RbScS2 (space group R-3m), (11-20)-oriented surface, slab thickness = 9.5 Å by hybrid DFT (HSE06) -> surface energy 0.52 J/m²